Within r2SCAN+rVV10 with HSE06 band edges, the Au(111)/RbLaO2(0001) interface (remark: this method failed a lab check: a barrier's change between two metals on one substrate) is found to have an electron barrier of 4.05 eV and a hole barrier of 0.698 eV. Within a dielectric-dependent hybrid + SOC, LaAl0.25Sc0.75O3/Ba0.5Ca0.5Zr0.25Hf0.75O3 on SrZr0.75Sn0.25O3(001) (remark: this method failed a lab check: barrier for electrons) is found to have an electron barrier from the first layer into the second of -0.833 eV. Within r2SCAN+rVV10 with HSE06 band edges, Pd(001) on WO3(001) (monoclinic tungsten trioxide structure) is found to have an electron barrier of 0.339 eV. TiAl(110) on a Ba3P4(110) substrate was studied in r2SCAN+rVV10, where its shortest distance across equals 2.40 Å and its interface dipole equals 1.45 eV. Within r2SCAN+rVV10 with HSE06 band edges, Pnnm NiSb2(010) on Pmc21 ScAlN2(100) [wurtzite (11-20)] (remark: this method failed a lab check: a barrier's change between two metals on one substrate) is found to have an electron barrier of 2.51 eV and a hole barrier of 1.70 eV. Hg0.0625Zn0.3125Mg0.625S/In0.5Al0.5As0.375P0.625 grown on GaAs(110) was studied in HSE06 + SOC (remark: this method failed a lab check: barrier for electrons), where its electron barrier from the first layer into the second equals -0.0974 eV. SrMg(111) on a Cu3Al(100) substrate was studied in r2SCAN+rVV10, where its work of separation equals 1.86 J/m², its shortest distance across equals 2.49 Å and its contact potential equals -2.00 eV. Ti2AlC(0001) on a Ti3AlC(111) substrate was studied in r2SCAN+rVV10, where its work of separation equals 5.82 J/m², its shortest distance across equals 2.13 Å and its contact potential equals -0.681 eV. Ag(110) on a ScVO4(101) substrate was studied in r2SCAN+rVV10, where its shortest distance across equals 2.34 Å and its interface dipole equals 0.572 eV. Within r2SCAN+rVV10, Pnma CaSnO3(100) on Fd-3m La2Zr2O7(110) is found to have a work of separation of 1.20 J/m², a shortest distance across of 2.11 Å and an interface dipole of 0.910 eV. Within r2SCAN meta-GGA, AlPa3 (Pm-3m) is found to have a net moment of 0.00 μB per atom. KPrS2(10-11) on a Si(110) substrate, fit 3 was studied in r2SCAN+rVV10, where its work of separation equals 1.05 J/m², its shortest distance across equals 2.17 Å and its interface dipole equals -2.32 eV. BCLuNi (P4/nmm) was studied in r2SCAN+rVV10, where its shear modulus equals 108 GPa and its Young's modulus equals 271 GPa. When the interface of GaSb with AlSb is measured, the valence band offset is 0.4 eV (GaSb's edge is the higher, superlattice) and the conduction band offset is 0.51 eV (in size, (100) face, AlSb on GaSb(100), photoemission). Within r2SCAN+rVV10 with HSE06 band edges, F-43m AlSb(110) on F-43m GaSb(110) is found to have a valence offset (film less substrate) of -0.490 eV and a conduction offset (film less substrate) of 0.450 eV. Within r2SCAN+rVV10, NaTlO2(10-14) on a Si(111) substrate is found to have a work of separation of 3.49 J/m², a shortest distance across of 1.60 Å and an interface dipole of -1.19 eV. β-Ga2O3/β-AlxIn1−xGaO3 (x = 0.75) grown on β-AlGaO3(010) was studied in a dielectric-dependent hybrid + SOC, where its electron barrier from the first layer into the second equals 0.515 eV, its calculated first layer's gap equals 5.23 eV and its calculated second layer's gap equals 5.66 eV. Within r2SCAN meta-GGA, the HfSiO4/Al3Co interface (remark: a learned potential made the glass; this method failed a lab check: effective work function on HfO₂) is found to have an effective work function of 4.03 eV. Within r2SCAN+rVV10 with HSE06 band edges, SrCaGe(100)/CdCl2(0001) is found to have a valence offset (film less substrate) of 4.69 eV and a conduction offset (film less substrate) of 0.682 eV. Within r2SCAN+rVV10, 1L-CaI2/1L-HfSSe is found to have a binding energy of 10.0 meV/Å², a spacing of 3.66 Å and an interface dipole of -0.0839 eV. Within r2SCAN+rVV10, Cu(111) on a Ga2AsP(100) [zincblende (110)] substrate, fit 3 (remark: this method failed a lab check: work of separation) is found to have a work of separation of 1.78 J/m². R3m Sb2TeSe2(0001) on P63/mmc MoTe2(0001) was studied in r2SCAN+rVV10, where its work of separation equals 0.284 J/m² and its shortest distance across equals 3.81 Å. the Ta(110)/RbF(100) interface, fit 2 was studied in r2SCAN+rVV10 with HSE06 band edges (remark: this method failed a lab check: a barrier's change between two metals on one substrate), where its electron barrier equals 0.483 eV and its hole barrier equals 7.26 eV. Within r2SCAN+rVV10, BaHBr(101) on a GaAs(110) substrate is found to have a work of separation of 0.421 J/m², a shortest distance across of 2.52 Å and an interface dipole of -0.476 eV. monoclinic MoO2(10-1) on an AlAs(110) substrate was studied in r2SCAN+rVV10, where its shortest distance across equals 1.76 Å and its interface dipole equals -0.266 eV.